First-principles data

AlPO4 (P21), (101) surface | r²SCAN | surface energy: 0.74 J/m²
Sr3Sn2S7 (Pbam), (110) surface | r²SCAN+rVV10 (remark: may be polar) | surface energy: 0.74 J/m²
β-Nb2C (#162), (10-10) surface | r²SCAN | surface energy: 3.10 J/m²
NaCdInBi2 (#10), (201) surface | r²SCAN+rVV10 | surface energy: 0.38 J/m²
D03 Ta3W (#225), (210) surface | r²SCAN | surface energy: 3.03 J/m²
MgAl2O4 (#122), (110) surface | r²SCAN | surface energy: 1.49 J/m² [measured: MgAl2O4 (spinel, Fd-3m): mean surface energy 1.8 J/m² (surface enthalpy, average over faces, derived indirectly, oxide melt solution calorimetry)]
MgAl2S4 (#227), (100) surface | r²SCAN (remark: may be polar) | surface energy: 0.86 J/m²
Li2RuNbO6 (#13), (110) surface | r²SCAN | surface energy: 0.80 J/m²
MgMn2Zn (Fm-3m), (210) surface | r²SCAN | surface energy: 1.34 J/m²
Li5Nb6O18 (P1), (01-1) surface | r²SCAN (remark: may be polar) | surface energy: 0.81 J/m²
Ti3W6Co (#123), (105) surface | r²SCAN | surface energy: 2.95 J/m²
YSc5N6 (#12), (131) surface | r²SCAN | surface energy: 1.26 J/m²
gamma-MoC (P-6m2), (30-31) surface | r²SCAN | surface energy: 3.48 J/m²
Cd7Cr22S40 (#5), (10-1) surface | r²SCAN (remark: may be polar) | surface energy: 0.74 J/m²
FeRhAl2 (Pmmn), (110) surface | r²SCAN | surface energy: 1.63 J/m²
RbCdInBi2 (#11), (101) surface | r²SCAN+rVV10 | surface energy: 0.42 J/m²